Within r2SCAN+D3(BJ)-ATM, AlV2 (Cmcm) is found to have a density of states within about 0.2 eV of the Fermi energy of 0.806 states/eV per atom.
GaPdZrMg (F-43m) was studied in LDA, where its density of states within about 0.2 eV of the Fermi energy equals 0.412 states/eV per atom and its mean carrier speed at the Fermi energy equals 5.525 10⁵ m/s.
ordered AgZn0.5Cd0.5 (I-4m2) was studied in optB88-vdW, where its density of states within about 0.2 eV of the Fermi energy equals 0.244 states/eV per atom and its mean carrier speed at the Fermi energy equals 12.85 10⁵ m/s.
monoclinic tungsten diphosphide was studied in HSE, where its density of states within about 0.2 eV of the Fermi energy equals 0.185 states/eV per atom.
AsP (P-3m1) (under 6 GPa pressure) was studied in vdW-DF-C09, where its density of states within about 0.2 eV of the Fermi energy equals 0.187 states/eV per atom and its mean carrier speed at the Fermi energy equals 8.218 10⁵ m/s.
Zn2Pt3Sr (P6/mmm) was studied in r²SCAN, where its density of states within about 0.2 eV of the Fermi energy equals 0.331 states/eV per atom, its direction-averaged Drude plasma frequency equals 5.436 eV, its Drude plasma frequency for light polarized in the basal plane equals 3.922 eV, its c-axis unscreened plasma energy equals 7.609 eV, its orientation-averaged ρλ product equals 13.73 10⁻¹⁶ Ω m² and its resistivity–mean free path product in the basal plane equals 21.34 10⁻¹⁶ Ω m².
Within BEEF-vdW, Ti3La (Cmmm) is found to have a density of states within about 0.2 eV of the Fermi energy of 1.468 states/eV per atom.
Within r²SCAN, InTi3B4 (Pmmm) is found to have a density of states within about 0.2 eV of the Fermi energy of 0.384 states/eV per atom.
MgTi4AlC2 (P-6m2) was studied in GGA-PBEsol, where its density of states within about 0.2 eV of the Fermi energy equals 0.618 states/eV per atom, its Voigt–Reuss–Hill shear modulus equals 44.09 GPa, its Young's modulus E in the Hill approximation equals 117.8 GPa, its elastic stiffness coefficient c11 equals 273.0 GPa, its elastic stiffness coefficient c12 equals 73.35 GPa and its elastic stiffness coefficient c13 equals 43.03 GPa.
Within GGA-PBEsol, Au2Zn4GeSi (P-6m2) (remark: doubtful) is found to have a density of states within about 0.2 eV of the Fermi energy of 0.421 states/eV per atom.
InGa3Ba (I4mm) (using the BaGa3Al cell parameters) was studied in HSE, where its density of states within about 0.2 eV of the Fermi energy equals 0.239 states/eV per atom.
Within WC, Pt3NbTa (Cmcm) (remark: doubtful) is found to have a density of states within about 0.2 eV of the Fermi energy of 0.617 states/eV per atom.
YNiGa2 (R-3m) (on the lattice of YNiSi2) was studied in r²SCAN, where its density of states within about 0.2 eV of the Fermi energy equals 0.441 states/eV per atom, its mean carrier speed at the Fermi energy equals 5.376 10⁵ m/s, its direction-averaged Drude plasma frequency equals 4.939 eV, its Drude plasma frequency for light polarized in the basal plane equals 5.646 eV, its c-axis unscreened plasma energy equals 3.067 eV and its orientation-averaged ρλ product equals 12.99 10⁻¹⁶ Ω m².
TaSi2C3 (P3m1) (uniaxially strained by +2% along [0001]) was studied in GGA-PBEsol, where its density of states within about 0.2 eV of the Fermi energy equals 0.431 states/eV per atom, its energy relative to the unstrained structure equals 5.729 meV/atom and its tension-positive uniaxial stress equals 7.776 GPa.
Within AM05, GaZnCaSr (F-43m) (using the SrCaMgGa cell parameters) is found to have a density of states within about 0.2 eV of the Fermi energy of 0.675 states/eV per atom.
GaNiPtSc (P-6m2) was studied in HISS, where its density of states within about 0.2 eV of the Fermi energy equals 0.479 states/eV per atom.